First-principles data

Q: What does DFT-PBEsol give for Ti-site Cd in titanium disilicide (TiSi2) in P3_212 (1-in-9 replacement)?
A: The energy of substitution is 3.59 eV.

Q: What does AM05 give for Ag-site Cu in ZrNi4Ag in F-43m (1-in-4 replacement) (remark: doubtful: it includes the strain energy of another functional's geometry)?
A: The energy of substitution is -0.01 eV.